crystal; space group; case; theory; γ_surf [J/m²]
Ti2Bi; I4/mmm; (001)-oriented surface; r²SCAN+rVV10; 0.69